Computed values

We ran vdW-DF-cx on ordered Ta1.5Nb1.5In (I4mm) (remark: doubtful: it includes the strain energy of another functional's geometry) and found that its formation energy is -0.01 eV per atom.
We ran HSE06 on CrMoB (P4/nbm) (remark: doubtful: it includes the strain energy of another functional's geometry) and found that its formation energy is 0.04 eV per atom.
We ran r2SCAN on Nb2WSi2 (P4/mbm) and found that its formation energy is -0.53 eV per atom.
We ran PET-MAD-S 1.6 (machine-learned potential) on Cd4ZnSTe4 (Imm2) and found that its formation energy is -0.61 eV per atom.
When Sn4Se4S (Cm) is calculated with MS-B86bl (remark: doubtful: it includes the strain energy of another functional's geometry), the formation energy is -0.29 eV per atom.
We ran r2SCAN on Ni4AgAuSn8 (C2/m) and found that its formation energy is -0.15 eV per atom.
We ran PBEsol on TaVFe2P2 (Pmn21) and found that its formation energy is -0.93 eV per atom.
When Pb3CdTe4 (R-3m) is calculated with MACE-MPA-0 (machine-learned potential), the formation energy is -0.40 eV per atom.